Simulation summary

| Crystal | Case | Theory | Remark | Result |
|---|---|---|---|---|
| thermal ALD of Ni on Ni(111) from NiCp(NO), then (CH3)3CNH2 | doses: 10 Pa for 2 s then 100 Pa for 10 s, with 5 s purges | a mean-field microkinetic model on rev-vdW-DF2 (worse than guessing on published processes) | this model missed its lab check; may miss an oxide, with no Hubbard U; the model has no sink for the precursor's carbon, so any that stays limits growth; no growth of Ni, with solid C favoured; that may be false, as this functional puts deposition too far uphill | net growth per cycle (GPC) of Ni at 100 °C 0.00 atoms/nm²; net growth per cycle (GPC) of Ni at 200 °C 0.00 atoms/nm²; net growth per cycle (GPC) of Ni at 300 °C 0.00 atoms/nm²; net growth per cycle (GPC) of Ni at 400 °C 0.00 atoms/nm² |
| thermal ALD of NiSi on Ni/Si-terminated NiSi(111) from NiCp2, then SiCl4, then H2 | doses: 10 Pa for 2 s then 100 Pa for 10 s then 100 Pa for 10 s, with 5 s purges | a mean-field microkinetic model on r²SCAN+rVV10//rev-vdW-DF2 (worse than guessing on published processes) | this model missed its lab check; the model has no sink for the precursor's carbon, so any that stays limits growth; no growth of NiSi, with solid C favoured; that may be false, as this functional puts deposition too far uphill | net growth per cycle (GPC) of Ni at 300 °C 0.0082 atoms/nm²; net growth per cycle (GPC) of Si at 300 °C 0.00 atoms/nm² |